Computed values

amorphous oxide with a metal composition of In:Ga:Zn = 2:1:3, Zn atom (bonded to 5 O; 3.52 Å from the defect) at interstitial H (charge +1; as a hydroxyl; nearest metals In at 2.4 Å, Zn at 2.4 Å, Zn at 2.5 Å, Zn at 2.6 Å and Zn at 2.7 Å) by LAK on r2SCAN geometries (remark: such values missed their lab check; a learned potential made the glass) => quadrupole coupling C_Q of ⁶⁷Zn 15.8 MHz
amorphous In-Ga-Zn oxide (In:Ga:Zn = 1:1:2), Zn atom (neighbours O at 2.03, 2.03, 2.05 and 2.15 Å; H at 1.76 Å; nearest metal Zn at 2.75 Å; 1.76 Å from the defect) at interstitial H (charge -1; as H on metal; nearest metals Zn at 1.8 Å, Zn at 1.8 Å, Zn at 2.5 Å, Zn at 2.7 Å and In at 3.0 Å) by r2SCAN meta-GGA (remark: such values missed their lab check; a learned potential made the glass; usually not the lowest form at this charge) => quadrupole coupling C_Q of ⁶⁷Zn 11.5 MHz, field-gradient asymmetry η 0.30
amorphous In-Zn oxide (In:Zn = 2:1), Zn atom (neighbours O at 1.94, 1.94, 1.97 and 1.99 Å; nearest metal Zn at 2.94 Å; 3.94 Å from the defect) at an O vacancy (charge +2; the missing O was bonded to 4 In; nearest metals In at 2.4 Å, In at 2.4 Å, In at 2.7 Å, In at 2.9 Å and Zn at 3.6 Å) by r2SCAN meta-GGA (remark: such values missed their lab check; a learned potential made the glass) => quadrupole coupling C_Q of ⁶⁷Zn 21.7 MHz, field-gradient asymmetry η 0.57
a-In-Zn-O (cation ratio In:Zn = 5:1), Zn atom (bonded to 4 O; 2.71 Å from the defect) at an O vacancy (charge 0; the missing O was bonded to 2 In and 1 Zn; nearest metals Zn at 1.7 Å, In at 2.1 Å, In at 2.5 Å, Zn at 2.7 Å and In at 3.0 Å) by r2SCAN meta-GGA (remark: such values missed their lab check; a learned potential made the glass; it may ionize in a larger cell; the sign means little, as η is near 1) => quadrupole coupling C_Q of ⁶⁷Zn -19.5 MHz, field-gradient asymmetry η 0.99
amorphous oxide with a metal composition of In:Ga:Zn = 5:1:3, Zn atom (bonded to 4 O; 3.96 Å from the defect) at interstitial H (charge -1; as H on metal; nearest metals In at 1.8 Å, In at 1.9 Å, Zn at 2.7 Å, Zn at 3.4 Å and In at 3.4 Å) by HSE06 on r2SCAN geometries (remark: such values missed their lab check; a learned potential made the glass; usually not the lowest form at this charge; includes a lasting rearrangement of the glass) => quadrupole coupling C_Q of ⁶⁷Zn 19.7 MHz
a-Ga-Zn-O (cation ratio Ga:Zn = 1:1), Zn atom (bonded to 4 O at 1.95 to 2.03 Å), quenched, defect-free, sample ID 7 by HSE06 on r2SCAN geometries (remark: such values missed their lab check; a learned potential made the glass) => quadrupole coupling C_Q of ⁶⁷Zn 9.9 MHz
a-InGaZnO4 model prepared by cooling at 3 K/ps, Zn atom (bonded to 4 O; 3.70 Å from the defect) at an O vacancy holding one H (charge -1; as H on metal; the missing O was bonded to 2 In and 1 Zn; nearest metals In at 1.8 Å, In at 1.9 Å, Zn at 2.2 Å, Ga at 3.3 Å and Zn at 3.5 Å) by HSE06 on r2SCAN geometries (remark: such values missed their lab check; a learned potential made the glass; it may ionize in a larger cell; metals trap two of the electrons, and in HSE06 such forms are almost never as stable as charge +1) => quadrupole coupling C_Q of ⁶⁷Zn -20.8 MHz
a-Ga-Zn-O (cation ratio Ga:Zn = 1:2), Zn atom (bonded to 4 O at 1.93 to 2.07 Å), quenched, defect-free, sample ID 6 by HSE06 on r2SCAN geometries (remark: such values missed their lab check; a learned potential made the glass) => quadrupole coupling C_Q of ⁶⁷Zn 21.7 MHz